DFT results

formula & space group & method & result \\
\hline
hexagonal Y$_3$Cu$_2$Ag$_3$ & P$\bar{6}$2m & DFT-r2SCAN & Y 4d contribution to N(E$_F$) in states per eV per Y atom 1.02; Cu 3d contribution to N(E$_F$) in states per eV per Cu atom 0.058; Ag 4d contribution to N(E$_F$) in states per eV per Ag atom 0.040 \\
hexagonal Ta$_2$Ni$_3$Ge & P6$_3$/mmc & DFT-r2SCAN & Ta 5d contribution to N(E$_F$) in states per eV per Ta atom 0.74; Ni 3d contribution to N(E$_F$) in states per eV per Ni atom 0.35; Ge 4s contribution to N(E$_F$) in states per eV per Ge atom 0.022; Ge 4p contribution to N(E$_F$) in states per eV per Ge atom 0.13 \\
hexagonal Zr$_2$Mn$_3$Ru & P6$_3$/mmc & DFT-r2SCAN & Zr 4d contribution to N(E$_F$) in states per eV per Zr atom 1.06; Mn 3d contribution to N(E$_F$) in states per eV per Mn atom 0.67; Ru 4d contribution to N(E$_F$) in states per eV per Ru atom 0.48 \\
MgZr3Ni8 & R3m & DFT-r2SCAN & Zr 4d contribution to N(E$_F$) in states per eV per Zr atom 0.58; Ni 3d contribution to N(E$_F$) in states per eV per Ni atom 0.59 \\